First-principles data

amorphous In-Ga-Zn oxide (In:Ga:Zn = 3:2:1), Ga atom (neighbours O at 1.81, 1.85, 1.98 and 2.30 Å; H at 1.66 Å; nearest metal In at 3.26 Å; 1.66 Å from the defect) at an O vacancy holding one H (charge -1; as H on metal; the missing O was bonded to 2 In, 1 Ga and 1 Zn; nearest metals Zn at 1.8 Å, Ga at 2.0 Å, In at 2.2 Å, In at 2.6 Å and In at 3.3 Å)
functional: r²SCAN
remark: not checked against measurements; a learned potential made the glass; it may ionize in a larger cell; metals trap two of the electrons, and in HSE06 such forms are almost never as stable as charge +1; includes a lasting rearrangement of the glass; without the cell's charged background, about 0.2 eV higher per unit of positive charge; with the core hole its sign may differ
initial-state Ga 1s binding-energy shift (relative to its element's mean in the defect-free film): 0.40 eV
initial-state Ga 1s binding-energy shift (relative to the same atom without the defect): 0.39 eV

amorphous InGaO_x (In/Ga = 2/1), Ga atom (bonded to 4 O; 3.99 Å from the defect) at an O vacancy with one H 4.1 Å away (charge -1; as H on metal; the missing O was bonded to 1 In and 2 Ga; the metals nearest to the vacant site are In at 1.6 Å, In at 1.6 Å, In at 2.9 Å, In at 3.2 Å and Ga at 3.5 Å)
functional: r²SCAN
remark: not checked against measurements; a learned potential made the glass; metals trap two of the electrons, and in HSE06 such forms are almost never as stable as charge +1; without the cell's charged background, about 0.2 eV higher per unit of positive charge; with the core hole its sign may differ
initial-state Ga 1s binding-energy shift (relative to its element's mean in the defect-free film): -0.07 eV
initial-state Ga 1s binding-energy shift (relative to the same atom without the defect): -0.09 eV

amorphous In-Ga-Zn oxide (In:Ga:Zn = 2:3:1), Ga atom (bonded to 5 O; 3.98 Å from the defect) at an O vacancy (charge +2; the missing O was bonded to 1 In and 2 Ga; nearest metals Ga at 1.9 Å, Ga at 2.3 Å, In at 2.5 Å, In at 3.0 Å and Ga at 3.2 Å)
functional: r²SCAN
remark: not checked against measurements; a learned potential made the glass; without the cell's charged background, about 0.2 eV higher per unit of positive charge; with the core hole its sign may differ
initial-state Ga 1s binding-energy shift (relative to its element's mean in the defect-free film): 0.47 eV
initial-state Ga 1s binding-energy shift (relative to the same atom without the defect): 0.19 eV

amorphous InGaO_x (In/Ga = 1/5), Ga atom (bonded to 4 O; 2.57 Å from the defect) at interstitial H (charge -1; as a hydroxyl; nearest metals Ga at 2.6 Å, Ga at 2.6 Å, Ga at 2.8 Å, Ga at 2.8 Å and In at 3.0 Å)
functional: r²SCAN
remark: not checked against measurements; a learned potential made the glass; the structure isn't a minimum in HSE06; metals trap two of the electrons, and in HSE06 such forms are almost never as stable as charge +1; includes a lasting rearrangement of the glass; without the cell's charged background, about 0.2 eV higher per unit of positive charge; with the core hole its sign may differ
initial-state Ga 1s binding-energy shift (relative to its element's mean in the defect-free film): 0.03 eV
initial-state Ga 1s binding-energy shift (relative to the same atom without the defect): 0.08 eV